According to MACE-MPA-0 (machine-learned potential), V3Mn4Si (space group R-3m) has a cell volume per atom of 12 A^3/atom.
At the DFT (LDA) level, orthorhombic Hf<sub>4</sub>Zr<sub>2</sub>CoBi<sub>2</sub> (space group Amm2) shows an E<sub>form</sub> of -0.4 eV per atom.
At the DFT-r2SCAN level, tetragonal Ag<sub>4</sub>Zn<sub>3</sub> (space group I4/mmm) shows a cell length a of 2.988 Å, a unit-cell parameter c of 24.85 Å, a D<sub>calc</sub> of 9.394 g/cm3 and a mean distance to the closest neighbouring atom of 2.697 Å.
At the DFT-HSE06 level, tetragonal ZrNi<sub>2</sub>P<sub>2</sub> (space group I4/mmm) (remark: doubtful: it includes the strain energy of another functional's geometry) shows an E<sub>form</sub> of -1.0 eV per atom.
According to DFT-PBEsol, Bi9Se4S2 (space group P-1) has a cell volume per atom of 28 A^3/atom.
According to PBEsol+DMFT, tetragonal MnPtZn<sub>2</sub> (space group I4/mmm) (under 3 GPa pressure) has a largest long-lived d-shell local moment in the paramagnetic state of 3.427 μB and a highest instantaneous on-site magnetic moment of the d electrons of 3.564 μB.
At the DFT-r2SCAN level, tetragonal TaV<sub>2</sub>Mo<sub>3</sub> (space group I4/mmm) shows a near-Fermi-level density of states (DOS, window half-width ≈ 0.4 eV) of 0.800 states/eV per atom.
At the r2SCAN+D3(BJ) level, tetragonal CdSn<sub>3</sub>O<sub>4</sub> (space group I4mm) (under 8 GPa pressure) shows a cell volume per atom of 15 A^3/atom.
At the DFT-r2SCAN level, orthorhombic ordered Sn<sub>0.75</sub>Si<sub>0.25</sub>O<sub>2</sub> (space group C222) shows an E<sub>form</sub> of -2.0 eV per atom.
At the DFT-HSE06 level, MgCdSe2 (space group Amm2) (+1% biaxial strain in the (100) plane, other dimensions held) shows a mean distance to the closest neighbouring atom of 2.607 Å, a d<sub>min</sub>(Cd–first shell) of 2.657 Å and a distance from Cd to its farthest first-shell neighbor of 2.790 Å.
At the GLLB-SC level, cubic NaSrHgBi (space group F-43m) ((001) plane strained biaxially by -4.5%) (remark: doubtful) shows a directionally averaged hole effective mass (harmonic mean) of 0.182 m_0.
At the rev-vdW-DF2+SOC level, Mn6CO2 (space group P-31m) (at 10 GPa) shows a near-Fermi-level density of states (DOS, window half-width ≈ 0.2 eV) of 1.033 states/eV per atom, a highest spin moment of any atom of 2.031 μB and a largest orbital moment magnitude on any atom of 0.002 μB.
According to PET-OMat-S (machine-learned potential), Hg2GeSiP4 (space group I-4) has a C<sub>44</sub> of 50.12 GPa, a ν (Hill average) of 0.272, a longitudinal sound velocity v<sub>l</sub> (polycrystalline) of 4.534 km s⁻¹, a transverse sound velocity v<sub>t</sub> of the polycrystalline aggregate of 2.538 km s⁻¹ and a Debye temperature Θ<sub>D</sub> from the average sound velocity of 298.2 K.
According to DFT-PBEsol, tetragonal Fe<sub>3</sub>Pt<sub>2</sub>Pd<sub>3</sub> (space group P-4m2) (biaxially strained by +4.5% in the (001) plane, cell otherwise fixed) has a near-Fermi-level density of states (DOS, window half-width ≈ 0.2 eV) of 0.961 states/eV per atom, a spin polarization around the Fermi energy of -53.95 %, a highest spin moment of any atom of 3.126 μB and a mean in-plane stress (negative in compression) of 16.18 GPa.
According to DFT-PBEsol, MgZn2Hg2Te5 (space group Imm2) has a calculated direct gap E<sub>g</sub>,dir of 0.412 eV.
According to DFT-HSE06, trigonal AlBNSb (space group P3m1) has a near-Fermi-level density of states (DOS, window half-width ≈ 0.4 eV) of 0.206 states/eV per atom.
At the DFT-r2SCAN level, Ru4NiCu3Al8 (space group Amm2) (+0.5% biaxial strain in the (010) plane) shows a distance from Ru to its farthest first-shell neighbor of 3.067 Å and an ε<sub>⊥</sub> (normal to the (010) plane) of -0.410 %.
At the Hartree-Fock level, triclinic CaNbVO<sub>6</sub> (space group P-1) (P-1 ordering, 67% unlike pairs) shows an optical transition energy (median) of 17.86 eV.
When unstrained PtS (P42/mmc) is measured, the optical gap is 0.8 eV (300 K, direct). At the sX-LDA level, tetragonal PtS (space group P4<sub>2</sub>/m) (applied [100]–[001] shear of +0.75%) shows a calculated energy band gap of 1.1 eV.
According to DFT-PBEsol, tetragonal HfNbN (space group P4/nmm) has a K<sub>0</sub> of 224 GPa.
At the mBJ level, orthorhombic MgZnNa<sub>4</sub>Si<sub>2</sub>Se<sub>8</sub> (space group Amm2) (under 1 GPa pressure) shows an average electron effective mass of 0.37 m_0.
At the PBEsol+SOC level, hexagonal NiAuPd<sub>3</sub>Ag (space group P-6m2) shows a near-Fermi-level density of states (DOS, window half-width ≈ 0.2 eV) of 1.517 states/eV per atom, a highest spin moment of any atom of 0.673 μB and a largest orbital moment magnitude on any atom of 0.134 μB.
According to DFT-HSE06, Pd4Ag2ZnGa (space group P4/mmm) has a C<sub>33</sub> of 167.5 GPa, a C<sub>44</sub> of 73.81 GPa, a ν (Hill average) of 0.322, a longitudinal sound velocity v<sub>l</sub> (polycrystalline) of 4.378 km s⁻¹, a transverse sound velocity v<sub>t</sub> of the polycrystalline aggregate of 2.241 km s⁻¹ and a Debye temperature Θ<sub>D</sub> from the average sound velocity of 301.3 K.
At the DFT-r2SCAN level, Cu2ZnGa2S5 (space group Cm) (+2.4% biaxial strain in the (010) plane, other dimensions held) shows a mean distance to the closest neighbouring atom of 2.311 Å, a d<sub>min</sub>(Ga–first shell) of 2.287 Å and a distance from Ga to its farthest first-shell neighbor of 2.362 Å.